Calculated properties

Ta<sub>8</sub>B<sub>11</sub> [Cmcm, orthorhombic], (151) surface plane by r²SCAN => work function 4.35 eV